Simulation summary

(CH3)3CNH2 adsorbate on the aluminum-terminated (110) face of Al3Ta already covered by 17.2 additional aluminum atoms per square nanometer, A = 1.4 nm² | rev-vdW-DF2 | net Bader charge of the adsorbate -0.09 e | work-function difference between the surface with and without the adsorbate -0.89 eV | top harmonic vibrational frequency of the adsorbed species 3304 cm⁻¹
AlH3(N(CH3)3)* on Al/Ni-terminated NiAl(110) precovered with 2.1 PF3 nm⁻², A = 0.94 nm² | rev-vdW-DF2 | net Bader charge of the adsorbate 0.47 e | work-function difference between the surface with and without the adsorbate -1.47 eV | top harmonic vibrational frequency of the adsorbed species 3068 cm⁻¹
WF6 on the clean SrO-terminated tetragonal SrTiO3(001) surface, undissociated, 0.83 molecules/nm² | r2SCAN+rVV10 (remark: the real surface's reconstruction is left out) | net Bader charge of the adsorbate -0.71 e | shift in the local vacuum level above the surface upon adsorption 1.81 eV
Al(N(CH3)2)(acac) adsorbed on Al/Cu-terminated η2-CuAl(001) (axes b < c < a), acac: acetylacetonate | rev-vdW-DF2 | net Bader charge of the adsorbate -1.33 e | work function shift on adsorption at 1 adsorbate per 1.48 nm² -0.71 eV | top harmonic vibrational frequency of the adsorbed species 3063 cm⁻¹
WF6/a-Ta2O5 with 4.7 surface OH groups per nm², undissociated, 0.79 molecules/nm² | r2SCAN+rVV10 (remark: one small patch, and a learned potential made the glass; the surface is metastable, as it has a lower form) | net Bader charge of the adsorbate -0.27 e | shift in the local vacuum level above the surface upon adsorption 1.01 eV
Al(CH3)2Cl adsorbed on Al-terminated θ-CuAl2(001) precovered with 2.2 dmap per nm², 1.83 nm² cell, dmap: 1-dimethylamino-2-propoxide | rev-vdW-DF2 (remark: the surface itself rearranges) | net Bader charge of the adsorbate -0.01 e | work-function difference between the surface with and without the adsorbate 0.71 eV | top harmonic vibrational frequency of the adsorbed species 3016 cm⁻¹
H2 on Si-terminated tetragonal WSi2(112) with 9.6 preadsorbed N atoms per nm², A = 1.24 nm² | rev-vdW-DF2 (remark: the surface itself rearranges; the layer rearranges into a lower form than its reference; may include a further rebuilding of the surface) | net Bader charge of the adsorbate -0.01 e | work-function difference between the surface with and without the adsorbate 0.00 eV | top harmonic vibrational frequency of the adsorbed species 4243 cm⁻¹
SiH3 adsorbed on Ru/Si-terminated CsCl-type RuSi(110) precovered with 6.2 CO per nm², A = 0.97 nm² | rev-vdW-DF2 | net Bader charge of the adsorbate 0.12 e | work-function difference between the surface with and without the adsorbate -0.12 eV | top harmonic vibrational frequency of the adsorbed species 2112 cm⁻¹